DFT results

Cs2NaInCl6 [P4/mmm], at 8 GPa by r2SCAN => lattice parameter a 6.958 Å, c lattice constant 5.009 Å, density 4.220 g/cc, average nearest-neighbor distance 2.651 Å, average In-site bond length (6 nearest neighbors) 2.440 Å
In2CS [R3m] by PET-MAD-S 1.6 (machine-learned potential) => elastic stiffness coefficient c44 18.50 GPa, isotropic Poisson ratio (VRH) 0.311, longitudinal acoustic velocity (polycrystalline average) 4.601 km/s, shear sound speed (polycrystalline) 2.412 km/s, elastic-constant Debye temperature T_D 291.6 K